Calculations on layered LiNbO2 with DFT (r2SCAN) yield a formation enthalpy of -2.6 eV per atom.

With DFT (r2SCAN), we obtain for Ag2MgSiS4 [I-42m] a formation enthalpy of -0.8 eV per atom.

Calculations on KLa2AgTe4 [P2/m] with r2SCAN+rVV10 yield a formation enthalpy of -1.5 eV per atom.

With r2SCAN+rVV10, we obtain for K3VSe4 [#19] a formation enthalpy of -1.2 eV per atom.

With DFT (r2SCAN), we obtain for Ca7Sc2O10 [#12] a formation enthalpy of -3.4 eV per atom.

Calculations on LiNbO3-type FeGaO3 with r2SCAN+U+rVV10 yield a formation enthalpy of -1.9 eV per atom.

With DFT (r2SCAN), we obtain for Ga15RhON15 [#8] a formation enthalpy of -0.6 eV per atom.

With DFT (r2SCAN), we obtain for Sr3AsBr3 [#221] a formation enthalpy of -2.1 eV per atom.

With DFT (r2SCAN), we obtain for Sc3ZrN4 [#139] a formation enthalpy of -2.2 eV per atom.

Calculations on ScZr2V3N3 [#59] with DFT (r2SCAN) yield a formation enthalpy of -1.4 eV per atom.

Calculations on Pt10Au3Zn3 [#51] with DFT (r2SCAN) yield a formation enthalpy of -0.3 eV per atom.

With r2SCAN+D4, we obtain for NbTeI [#12] a formation enthalpy of -0.6 eV per atom.

With DFT (r2SCAN), we obtain for Ta2O5 [#62] a formation enthalpy of -3.1 eV per atom. As measured, Ta2O5 (phase not stated) has a formation enthalpy of -489 kcal/mol (298 K).

With r2SCAN+rVV10, we obtain for In4SnSe2S6 [Pmma] a formation enthalpy of -0.7 eV per atom.

Calculations on CuNO3 [#9] with r2SCAN+U+rVV10 yield a formation enthalpy of -0.4 eV per atom.

Calculations on m-LaNbO4 with r2SCAN+rVV10 yield a formation enthalpy of -3.5 eV per atom.